## amorphous In-Ga oxide (In:Ga = 1:1), O atom (bonded to 2 In and 1 Ga; to 3 In and 1 Ga without the defect; 3.33 Å from the defect) at interstitial H (charge -1; as a hydroxyl; nearest metals In at 2.4 Å, Ga at 2.6 Å, In at 2.8 Å, Ga at 3.1 Å and Ga at 3.3 Å)
DFT (r2SCAN) results
remark: not checked against measurements; a learned potential made the glass; metals trap two of the electrons, and in HSE06 such forms are almost never as stable as charge +1; without the cell's charged background, about 0.2 eV higher per unit of positive charge; with the core hole its sign may differ
initial-state O 1s binding-energy shift (relative to its element's mean in the defect-free film): -0.22 eV
initial-state O 1s binding-energy shift (relative to the same atom without the defect): -0.48 eV

## zinc-blende ZnSe in F-43m, Bi on Zn's site, in the growth that favours it most, with chemical potentials relative to the elements of 0 eV for Bi and -0.99 eV for Zn
r2SCAN with HSE06 band edges + a polaron self-interaction correction results
remark: not converged with the cell's size; not checked against measurements
formation energy with Fermi level at valence band top (charge 0): 2.03 eV

## Si(111), with one OH on each top Si atom, ordered monolayer of the aminosilane C14H16F17NSi (O-H* + R-SiMe2(NMe2) → O-SiMe2R* + HNMe2, R = 1H,1H,2H,2H-perfluorodecyl), 2.23 molecules per square nanometre, with 2 in the computational cell
BEEF-vdW on rev-vdW-DF2 geometries results
remark: this kind of calculation missed its lab check; such changes were mostly too negative
change in work function on coating (the step in the vacuum level, with no band bending): 0.47 eV

## CH2CH2OH adsorbed on the (110) face of molybdenum already covered with 2.3 cyclopentadienyl ligands per square nanometer, A = 1.75 nm²
RPBE//rev-vdW-DF2 results
remark: the same calculation in rev-vdW-DF2 missed its lab check on clean surfaces
formation energy (against CH4(g), H2O(g) and H2(g)): 2.87 eV

## 3C-SiC in F-43m, Cr at the Si position (CrSi), 3C polytype, charge 0, spin 1, about Td symmetry, nucleus: Si with 4 C at 1.88 to 1.89 Å, 3.09 Å from the atom with the most spin, mean of 12 alike
hybrid DFT (HSE06) results
remark: the isotropic part lacks core polarization
isotropic ²⁹Si hyperfine coupling a: -14.3 MHz
axial ²⁹Si hyperfine coupling b (A∥ = a + 2b): -1.07 MHz

## gas-phase dissociation CrO2(NEtMe)2 → CrO(NEtMe)2 + O
r2SCAN-D4//ωB97X-D3(BJ) results
remark: not checked against measurements; the double hybrid and the other functionals disagree
bond dissociation energy at 0 K: 5.71 eV

## gas-phase ion-pair formation e⁻ + Zr(OMe)4(NCMe) → Zr(OMe)3(NCMe)⁺ + OCH3⁻ + e⁻, NCMe: acetonitrile
ωB97M-V//ωB97X-D3(BJ) results
remark: not checked against measurements
thermochemical threshold energy at 0 K: 7.28 eV

## Sn segregated at the Σ7 (321)[-111] symmetric tilt grain boundary in fcc Ir, Γ = 1/0.83 atoms/nm²
DFT (r2SCAN) results
remark: not checked against measurements
free-surface segregation energy from a substitutional site in bulk Ir (negative if bound) (solute left where the cleavage finds it): -2.47 eV

## B at a subsurface interstitial site of the Al-terminated γ-phase TiAl(110) surface, indices of the four-atom cell, 1.5 B atoms/nm², most stable site 2.15 to 5 Å deep
rev-vdW-DF2 results
height of B above the clean surface's top atoms: -5.49 Å
distance from B to the nearest Al: 2.09 Å
distance from B to the nearest Ti: 2.10 Å
Bader charge of B: -2.44 e

## In-Ga-Zn oxide (amorphous, 4:1:1 metal atomic ratio), O atom (bonded to 2 In and 2 Ga at 1.84 to 2.48 Å), melt-quench model no. 7, without defects
LAK on r2SCAN geometries results
remark: such values missed their lab check; a learned potential made the glass
quadrupole coupling C_Q of ¹⁷O: -3.64 MHz

## zinc-blende GaAs, Fe at the Ga position (FeGa), lowest-energy configuration for each charge state
DFT (r2SCAN) results
relaxation volume (charge 0): -0.8 Å³
slope of the formation energy with tensile biaxial strain in the (001) plane (charge 0): 4 meV/%
slope of the formation energy with tensile strain under uniaxial stress along [110] (charge 0): 2 meV/%

## β-Ga2O3, Li at the Ga position complexed with Si at the Ga position (LiGa–SiGa), defect charge -1, Ga_4c and Ga_6c sites, C1 point symmetry
RPBE at r2SCAN's lattice results
mean distance from Si to 4 O neighbours (for the defect's Si): 1.654 Å

## CaF2 in Fm-3m, Bi at the Ca position (BiCa)
DD-RSH-CAM results
distance from the Bi atom to its nearest neighbour, F (charge +3): 2.05 Å
displacement of the Bi atom from the lattice site (charge +3): 0.01 Å
distance from the Bi atom to its nearest neighbour, F (charge +1): 2.33 Å
displacement of the Bi atom from the lattice site (charge +1): 0.00 Å
distance from the Bi atom to its nearest neighbour, F (charge -1): 2.20 Å
displacement of the Bi atom from the lattice site (charge -1): 0.57 Å

## atomic H on the Si-terminated hexagonal MoSi2(10-11) surface, 1.4 H atoms per nm², energetically preferred site
r2SCAN+rVV10 on rescaled rev-vdW-DF2 geometries results
remark: the same calculation in rev-vdW-DF2 missed its lab check on pure metals
adsorption energy (H taken from gaseous ½ H2, negative if exothermic): -0.55 eV

## reaction SiH2I2* → SiHI2* + H* on Si-terminated IrSi(011) (axes b < a < c) precovered with 2.5 CH2CHCH2 per nm², A = 1.57 nm²
harmonic transition-state theory on r2SCAN+rVV10//rev-vdW-DF2 results
remark: the same calculation in rev-vdW-DF2 missed its lab check on clean surfaces' barriers
log10 of the reaction probability per collision from the gas (300 °C, if the layer doesn't block it): -3.3

## SiO2 on Si0.75Ge0.25(110) biaxially strained to the Si lattice constant, O atom (bonded to 2 Si at 1.62 Å with an angle of 132°; 3.3 Å from the defect's centre; 2.4 Å into the amorphous SiO2 from the interface) at a Si dangling bond (backed by three Si, a centre of the Pb family) with added F (charge 0; 0.1 Å into the Si0.75Ge0.25 from the interface) in a stack
PBEsol ΔSCF on HSE06 geometries results
remark: atoms' shifts narrowly missed their lab check; one small model of the interface
core-level O 1s binding-energy shift (relative to the same atom without the defect): -0.07 eV
initial-state part of the O 1s shift (relative to the same atom without the defect): -0.11 eV
final-state (screening) part of the O 1s shift (relative to the same atom without the defect): 0.04 eV

## dissociation of adsorbed Co(acac)3 into adsorbed Co(CH3C(O)CHC(CH2)O)(acac)2 and adsorbed H on Co(0001), acac: acetylacetonate
rev-vdW-DF2 results
remark: this method puts whole depositions too far uphill
reaction energy (each species adsorbed separately): -0.24 eV

## (0001)-oriented Ru surface carrying 25% of a monolayer of O in hcp hollows with 2×2 ordering, reaction InMe3 → InMe2* + Me* (dissociative adsorption), surface supercell of 1.01 nm²
RPBE//r2SCAN+rVV10 results
remark: not checked against measurements
adsorption energy before reaction (negative if bound): 0.44 eV
reaction energy (from the separated reactants to the product): -0.20 eV

## TiSi2 in Cmcm, Zr diffusing by the vacancy mechanism, replacing titanium, paired with a titanium vacancy, with a < c < b
RPBE on r2SCAN geometries results
remark: not checked against measurements; an upper bound; activation energies built on it missed their lab check
migration barrier (along [001]): 5.13 eV
upper bound on the migration barrier (within the (010) plane): 5.77 eV
upper bound on the migration barrier (in all three dimensions): 6.76 eV
top of the highest hop in which the guest moves (above the lowest guest-vacancy pair): 3.85 eV

## β-Si3N4, Hf at the Si position complexed with a N vacancy defect (HfSi–VN), 3-coordinate N site, mean N–Si bond length 1.74 Å, spin-only moments 1 μB (charge -2) and 0 μB (charge -3)
DFT (r2SCAN) results
remark: such energies were too low in their lab check
vertical photoionization energy (electron release from charge -3): 1.23 eV
vertical emission energy if radiative (hole capture at charge -3): 3.76 eV

## rutile (TiO2), Cr at the Ti position (CrTi), charge +1, spin 1/2, about C1 symmetry, nucleus: Ti with 6 O at 1.90 to 2.01 Å, 2.94 Å from the atom with the most spin
DD-PBE0 on HSE06 geometries results
net spin on the atom (in its Voronoi cell): 0.006 electrons

## free-standing α-Al2O3(0001) slab (corundum, R-3c) with 7 cation layers, Miller-indexed on a 4.8 × 4.8 × 13.0 Å cell, 2×2 surface supercell, no adsorbates, 1 La replacing Al per 78 Å² cell in the first subsurface cation layer
r2SCAN+rVV10 results
remark: this method missed its lab check
segregation energy from the film's middle (negative if favorable): -1.540 eV per La

## near-interfacial O_i defect in an a-HfO2/a-Al2O3 stack, 0.3 Å from interface 2 in the amorphous Al2O3 layer, with 2 Al and 1 Hf nearest neighbors at charge 0 versus 2 Al and 1 Hf at charge -2
hybrid DFT (HSE06) results
remark: one site in one model; includes a wider rearrangement of the stack; the defect moves or rebonds away from this site; not converged with the cell's size; this method missed its lab check
effective correlation energy U (charge -1): -1.14 eV

## Ge(110) surface with all other surface sites capped by H, reaction GeCl2(g) → GeCl2* (addition to dangling bonds; the Ge atom bridges the two sites) at two bonded surface atoms (bare Ge and bare Ge), surface supercell of 1.36 nm²
HSE06-D3(BJ)//r2SCAN+rVV10 results
remark: not checked against measurements
reaction energy (from the separated reactants to the product): -1.10 eV

## AbbA BccB Ga2SeTe homobilayer of GaSe-type layers, sequence Te-Ga-Ga-Se / Se-Ga-Ga-Te from the bottom up, site order: bottom to top, uppercase = anion
optB86b-vdW results
remark: not checked against measurements; sensitive to the choice of valence shells
interlayer spacing between the facing atomic planes: 3.133 Å

## In-Ga-Zn oxide (amorphous, 1:3:6 metal atomic ratio), O atom (neighbours Ga at 1.94 Å (which has 4 O), Zn at 2.00 Å (5 O), Zn at 2.03 Å (4 O), In at 2.17 Å (5 O); 2.52 Å from the defect) at an O vacancy (charge +2; the missing O was bonded to 1 In, 1 Ga and 2 Zn; nearest metals Ga at 2.2 Å, Zn at 2.2 Å, Zn at 2.3 Å, In at 2.5 Å and Zn at 2.9 Å)
LAK with a full core hole on r2SCAN geometries results
remark: such values missed their lab check; a learned potential made the glass
shift of the onset of the O K-edge absorption (relative to the same atom without the defect): 0.02 eV
shift of the centroid of the O K-edge absorption (relative to the same atom without the defect): -0.16 eV

## 6-layer WSe2 slab with layer sequence AbA, CaC, BcB, CaC, AbA, BcB, listed from the bottom, site order: bottom to top, uppercase = anion
rev-vdW-DF2 with spin-orbit coupling results
remark: not checked against measurements
mean electrostatic potential at layer 2's atoms minus layer 1's (from the bottom): 61.5 mV
mean electrostatic potential at layer 3's atoms minus layer 2's (from the bottom): 51.7 mV
mean electrostatic potential at layer 4's atoms minus layer 3's (from the bottom): -51.5 mV
mean electrostatic potential at layer 5's atoms minus layer 4's (from the bottom): -53.3 mV
mean electrostatic potential at layer 6's atoms minus layer 5's (from the bottom): -61.5 mV

## Nb2N in P-31m, Rh migration by the vacancy mechanism, on Nb's site, paired with a vacancy of Nb
PBEsol on r2SCAN geometries results
remark: not checked against measurements
solute-vacancy binding energy (positive if they attract): 0.52 eV

## the reaction Ti(CH3CH(CH2)O)(CH3CH(CH3)O)* → Ti(CH3CH(CH3)O)* + CH3CH(CH2)O* on Si/Ti-terminated Ti5Si3(0001)
rev-vdW-DF2 results
remark: the program warned about an electronic state
Ti-O distance in the transition state (breaking bond): 3.79 Å
magnitude of the transition state's imaginary frequency (rigid slab): 109 cm-1
net Bader charge on the adsorbate in the transition state: -0.69 e
zero-point correction to the forward barrier: -0.02 eV

## protonolysis reaction SiClF(CH3)2(g) + HF(g) → SiClF2CH3(g) + CH4(g)
transition-state theory with Eckart tunneling on PW6B95-D3(BJ)//ωB97X-D3(BJ) results
remark: the same calculation in ωB97M-V missed its lab check on rates
log10 of the rate constant in cm³ molecule⁻¹ s⁻¹ (100 °C, high-pressure limit): -33.0
log10 of the rate constant in cm³ molecule⁻¹ s⁻¹ (200 °C, high-pressure limit): -28.9
log10 of the rate constant in cm³ molecule⁻¹ s⁻¹ (300 °C, high-pressure limit): -26.2
log10 of the rate constant in cm³ molecule⁻¹ s⁻¹ (400 °C, high-pressure limit): -24.3

## cubic BN, Fe at an interstitial site (Fe_i), net charge -1, 1 unpaired e⁻, 1E20 defects/cc, free-carrier scattering omitted
PBEsol (partly with r2SCAN force constants) + T-matrix and Boltzmann transport results
remark: the same calculation in r2SCAN missed its lab check on dopants that give free carriers; the defect's scattering is probably a little low; leaves out scattering by the defect's spin or reorientation; may not be converged in the phonon mesh; from a small supercell, whose images affect the defect strongly; sensitive to a small gap between the defect's levels
reduction of the lattice thermal conductivity at 300 K: 76 %
added thermal resistivity at 300 K: 3.6 m K/kW

## amorphous gallium zinc oxide with an atomic Ga:Zn ratio of 5:1, O atom (bonded to 3 Ga; 2.92 Å from the defect) at interstitial H (charge -1; as a hydroxyl; nearest metals Ga at 2.5 Å, Ga at 2.5 Å, Ga at 2.5 Å, Zn at 2.6 Å and Ga at 3.2 Å)
DFT (r2SCAN) results
remark: not checked against measurements; a learned potential made the glass; metals trap two of the electrons; without the cell's charged background, about 0.2 eV higher per unit of positive charge; with the core hole its sign may differ
initial-state O 1s binding-energy shift (relative to its element's mean in the defect-free film): -0.26 eV
initial-state O 1s binding-energy shift (relative to the same atom without the defect): 0.22 eV